First-principles data

| Compound | Space group | Theory | Result |
|---|---|---|---|
| Mg4GaSn | P4/mmm, tetragonal | DFT (r2SCAN) | closest Mg–Ga contact distance 2.81 Å; closest Mg–Sn contact distance 2.92 Å |
| FeAsSe | P2/m, monoclinic | DFT (r2SCAN) | closest Fe–Se contact distance 2.33 Å; closest Fe–As contact distance 2.38 Å |
| Hf3InP | Cmcm | DFT (r2SCAN) | closest Hf–P contact distance 2.48 Å; closest Hf–In contact distance 2.98 Å |
| C8H7ClO2Ru | P21/c | r²SCAN+rVV10 | closest H–C contact distance 1.08 Å; closest C–O contact distance 1.15 Å; minimum C–C interatomic distance 1.42 Å; closest Ru–C contact distance 1.86 Å; closest Ru–Cl contact distance 2.41 Å |
| Ba5PtAg | P21/m, monoclinic | DFT (r2SCAN) | closest Ba–Pt contact distance 3.09 Å; closest Ba–Ag contact distance 3.40 Å |
| CaMg14Zr | P4/mmm, tetragonal | DFT (r2SCAN) | minimum Mg–Mg interatomic distance 3.01 Å; closest Mg–Zr contact distance 3.11 Å; closest Ca–Mg contact distance 3.26 Å |
| K3GaSe3 | P21/c, monoclinic | r²SCAN+rVV10 | closest Ga–Se contact distance 2.37 Å; closest K–Se contact distance 3.21 Å |
| Bi2NiZrO6 | P21/c, monoclinic | r²SCAN+U | closest Ni–O contact distance 2.10 Å; closest Zr–O contact distance 2.10 Å; closest Bi–O contact distance 2.23 Å |
| RuHBr4 | C2/c | r²SCAN+rVV10 | closest H–Br contact distance 1.71 Å; closest Ru–Br contact distance 2.48 Å |
| TlUGeO5 | C2/c, monoclinic | r²SCAN+U | closest Ge–O contact distance 1.76 Å; closest U–O contact distance 2.09 Å; closest Tl–O contact distance 2.67 Å |
| CrMnCoGe | F-43m, cubic | DFT (r2SCAN) | closest Cr–Co contact distance 2.51 Å; closest Cr–Mn contact distance 2.51 Å; closest Mn–Ge contact distance 2.51 Å |
| SrY4Se5 | R-3m, rhombohedral | r²SCAN+rVV10 | closest Y–Se contact distance 2.85 Å; closest Sr–Se contact distance 3.04 Å |
| TiCo4Ir | F-43m, cubic | DFT (r2SCAN) | minimum Co–Co interatomic distance 2.34 Å; closest Co–Ir contact distance 2.75 Å; closest Ti–Co contact distance 2.75 Å |
| Cs6AuH3F2 | C2/m, monoclinic | r²SCAN+rVV10 | closest Cs–H contact distance 2.96 Å; closest Cs–F contact distance 2.99 Å; closest Cs–Au contact distance 3.37 Å |
| CoP4O12 | P-1, triclinic | r²SCAN+U | closest P–O contact distance 1.48 Å; closest Co–O contact distance 1.93 Å |
| ZnMnTeSe | R3m, rhombohedral | r²SCAN+rVV10 | closest Zn–Se contact distance 2.45 Å; closest Mn–Se contact distance 2.54 Å; closest Zn–Te contact distance 2.61 Å |
| FeZn2Al | I-4m2, tetragonal | DFT (r2SCAN) | closest Fe–Zn contact distance 2.60 Å; closest Zn–Al contact distance 2.60 Å |
| C4H8Br2CdN8 | P21/c, monoclinic | r²SCAN+rVV10 | closest N–H contact distance 1.01 Å; closest C–N contact distance 1.18 Å; closest Cd–N contact distance 2.31 Å; closest H–Br contact distance 2.41 Å |
| Ac3Ga2RhO9 | P-3m1 | DFT (r2SCAN) | closest Ga–O contact distance 1.96 Å; closest Rh–O contact distance 2.03 Å; closest Ac–O contact distance 2.78 Å |
| NiAlSi | F-43m, cubic | DFT (r2SCAN) | closest Ni–Al contact distance 2.37 Å; closest Ni–Si contact distance 2.37 Å |
| Cu2(CH4N2S)(CN)2 | P21 | DFT (r2SCAN) | closest N–H contact distance 1.01 Å; closest C–N contact distance 1.17 Å; closest C–S contact distance 1.75 Å; closest Cu–C contact distance 1.84 Å |
| La2CoGeN | P21/m | DFT (r2SCAN) | closest Co–N contact distance 1.83 Å; closest Co–Ge contact distance 2.38 Å; closest La–N contact distance 2.42 Å |
| RbGa3P6O20 | C2221, orthorhombic | DFT (r2SCAN) | closest P–O contact distance 1.49 Å; closest Ga–O contact distance 1.81 Å; closest Rb–O contact distance 2.97 Å |
| Ag3ReI2Cl6 | C2/m, monoclinic | r²SCAN+rVV10 | closest Re–Cl contact distance 2.32 Å; closest Ag–I contact distance 2.74 Å; closest Ag–Cl contact distance 2.81 Å |
| Tl2BiInI6 | R3, rhombohedral | r²SCAN+rVV10 | closest Bi–I contact distance 3.08 Å; closest In–I contact distance 3.27 Å; closest Tl–I contact distance 3.50 Å |
| Am3Bi | P63/mmc, hexagonal | r²SCAN+rVV10 | minimum Am–Am interatomic distance 3.40 Å; closest Am–Bi contact distance 3.45 Å |
| PdIrVO6 | P-31c, trigonal | DFT (r2SCAN) | closest V–O contact distance 1.88 Å; closest Ir–O contact distance 1.98 Å; closest Pd–O contact distance 2.03 Å |
| La4PSe2S | P2/m, monoclinic | r²SCAN+rVV10 | closest La–P contact distance 2.93 Å; closest La–S contact distance 2.95 Å; closest La–Se contact distance 3.07 Å |
| Pr2ZnGeO6 | R-3 | DFT (r2SCAN) | closest Ge–O contact distance 1.89 Å; closest Zn–O contact distance 2.07 Å; closest Pr–O contact distance 2.39 Å |
| PtInF6 | C2/m | r²SCAN+rVV10 | closest Pt–F contact distance 1.99 Å; closest In–F contact distance 2.00 Å |
| potassium chlorate(V) phase II | R3m, rhombohedral | DFT (r2SCAN) | closest Cl–O contact distance 1.50 Å; closest K–O contact distance 2.86 Å |
| Rb3Ru2O6 | R3 | DFT (r2SCAN) | closest Ru–O contact distance 1.95 Å; closest Rb–O contact distance 2.73 Å |